First-principles data

Task: estimate the DFT-r2SCAN result for ThSc2Pd (Cmcm).
Answer: net magnetic moment μ 0.00 Bohr magnetons per atom